Calculated properties

## AlAs, interstitial Ca (Ca_i) diffusion, path: the lowest for long-range travel, charge +2
r2SCAN results
remark: not checked against measurements
lowest eigenvalue of the saddle-point elastic dipole tensor relative to the orientation-averaged ground state (positive for lattice expansion): -6.1 eV
intermediate principal value of the saddle-point elastic dipole tensor relative to the orientation-averaged ground state (positive = expansive): 8.0 eV
maximum eigenvalue of the elastic dipole difference P_saddle − ⟨Pgs⟩, with ⟨ ⟩ the average over orientations (positive = expansive): 8.0 eV

## the reaction PH* → H* + P* on Al/Ru-terminated RuAl(110)
harmonic transition-state theory on optB88-vdW//rev-vdW-DF2 results
remark: the same calculation in rev-vdW-DF2 missed its lab check on barriers
log10 of the forward rate coefficient in s⁻¹ at 200 °C: 9.9
log10 of the forward rate coefficient in s⁻¹ at 300 °C: 10.4
log10 of the forward rate coefficient in s⁻¹ at 400 °C: 10.8
log10 of the reverse rate coefficient in s⁻¹ per surface site at 300 °C, for unit coverages of the reacting species: 3.1

## cubic ScN (Fm-3m), decohesion between adjacent (100) planes, interlayer spacing 2.25 Å at the cut, mixed Sc/N termination on both faces
r2SCAN results
unrelaxed separation energy at an opening displacement of 0.15 Å: 0.124 J/m^2
unrelaxed separation energy at an opening displacement of 0.3 Å: 0.398 J/m^2
unrelaxed separation energy at an opening displacement of 0.45 Å: 0.722 J/m^2
unrelaxed separation energy at an opening displacement of 0.6 Å: 1.043 J/m^2
unrelaxed separation energy at an opening displacement of 0.8 Å: 1.427 J/m^2
unrelaxed separation energy at an opening displacement of 1.05 Å: 1.815 J/m^2

## Sb at the [1-10] Σ11 (332) symmetric tilt grain boundary in bcc Mo, segregation site: most compressed Mo, boundary area per solute atom = 0.93 nm²
r2SCAN results
remark: this method missed its lab check
solute segregation energy, referenced to a substitutional site in bulk Mo (negative values favour segregation): 0.17 eV

## single zinc atom on the (100) face of gold
r2SCAN+rVV10 results
energy change for site exchange with a surface atom: 0.218 eV

## SiH3Cl(ads) → SiH3(ads) + Cl(ads) on Mo3Si(110) (Si termination, O precoverage 17.0 nm⁻²), lateral cell area: 1.35 nm²
harmonic transition-state theory on rev-vdW-DF2 results
remark: this method missed its lab check on clean surfaces' barriers; the surface itself rearranges; the layer rearranges into a lower form than its reference; it may split as it lands; the layer has a lower arrangement that the search missed; the barrier may be too high, as the path starts above the reactants' lowest state; counts from the reactant's rearranged layer; the top may be too high, as its layer is in a higher form than the reactant's; the search may have missed a lower arrangement of the layer; may include a further rebuilding of the surface
log10 of the forward rate coefficient in s⁻¹ at 200 °C: -19.0
log10 of the forward rate coefficient in s⁻¹ at 300 °C: -13.7
log10 of the forward rate coefficient in s⁻¹ at 400 °C: -10.0

## Ca and Si co-doped wurtzite AlN (16.7% and 16.7% of cation sites, respectively), (0001) film, 0% epitaxial strain, one Al32Ca8Si8N48 SQS supercell
HSE06 on r2SCAN+rVV10 geometries results
remark: this method missed its lab check
computed energy gap (counting any defect levels): 3.68 eV

## gaseous Ru(allyl)I, name: (allyl)iodoruthenium
binary-encounter-Bethe (BEB) theory on G0W0 levels//ωB97X-D3(BJ) results
remark: not checked against measurements
total electron ionization (EI) cross-section maximum: 20.2 Å²
electron impact energy at maximum σ_ion: 65 eV

## cubic ZrC (Fm-3m), solute Au atoms, rich limits from the elemental reference phases or the onset of spontaneous vacancy formation, neglecting secondary compound phases
r2SCAN results
remark: this method missed its lab check
equilibrium activation energy for diffusion by the C vacancy mechanism, relative to its most stable site (Zr-rich limit): 3.42 eV
equilibrium Ea for C-vacancy-assisted diffusion from the ground-state site, C-rich: 4.57 eV

## Aurivillius-phase SrBi2Ta2O9 (Cmc21), Ir on Bi's site
r2SCAN with HSE06 band edges results
remark: spin-orbit coupling matters here, and is left out; less sure for a partly filled d or f shell; an unsure finite-size correction; the carriers may be the host's own; a charge may not be stable; the host's gap is unsure
ε(6+/4+) − Ev: 0.74 eV
Ec − ε(6+/4+): 3.03 eV

## Co(acac)2 + SiH2Cl2 → Co(SiHCl2)(acac) + Hacac (gas-phase silylation), Hacac: acetylacetone (enol), acac: acetylacetonate
r2SCAN-D4//ωB97X-D3(BJ) results
remark: not checked against measurements
heat of reaction ΔH at 298 K: 153.9 kJ/mol

## surface-bound SiF3I on (210)-oriented HfSi (silicon termination, axial lengths b < c < a)
optB88-vdW//rev-vdW-DF2 results
remark: the same calculation in rev-vdW-DF2 missed its lab check
adsorption energy, with more negative values meaning stronger binding: -0.77 eV
E_f (vs. HF(g), SiH4(g), HI(g), H2(g)): -5.37 eV

## decomposition of SiHCl3* to SiHCl2* + Cl* over Co/Si-terminated CoSi(100) in the presence of coadsorbed CH2CHCH2 (3.4 nm⁻²), lateral cell area: 1.17 nm²
rev-vdW-DF2 results
remark: not checked against measurements; the layer rearranges into a higher form than its reference, and a lower one may exist
reaction energy with each species adsorbed separately: -0.37 eV

## t-HfO2 (101) slab in vacuum (P42/nmc, 5 cation layers), Miller indices refer to a 3.6 × 3.6 × 5.2 Å cell, 2 O per 45 Å² cell on each surface replaced by 2 F each
r2SCAN+rVV10 results
remark: not checked against measurements; the bare film is only metastable; it may have no barrier to the lower form; only metastable
substitution energy per O replaced with 2 F, relative to the clean slab, with HF as reactant and H2O as by-product (negative if exothermic): -2.290 eV
ionisation potential shift relative to the clean slab (measured from the bulk valence band maximum, averaged over the two faces): 1.53 eV

## the reaction SiHCl3* → SiHCl2* + Cl* on Si-terminated TaSi2(10-12) precovered with 15.7 F per nm², 1.53 nm² cell
harmonic transition-state theory on rev-vdW-DF2 results
remark: this method missed its lab check on clean surfaces' barriers; the surface itself rearranges; the layer rearranges into a lower form than its reference; the layer has a lower arrangement that the search missed; counts from the reactant's rearranged layer; the top may be too high, as its layer is in a higher form than the reactant's; the search may have missed a lower arrangement of the layer; may include a further rebuilding of the surface; further bonds break past the saddle
log10 of the forward rate coefficient in s⁻¹ at 200 °C: -16.1
log10 of the forward rate coefficient in s⁻¹ at 300 °C: -11.2
log10 of the forward rate coefficient in s⁻¹ at 400 °C: -7.7

## reaction Zr(C2H5)CpCl2* → ZrCpCl2* + C2H5* on Al-terminated D023-ZrAl3(110)
rev-vdW-DF2 results
remark: this method puts whole depositions too far uphill; a bond is so stretched that an adsorbate may be little more than its pieces
reaction energy with each species adsorbed separately: -0.53 eV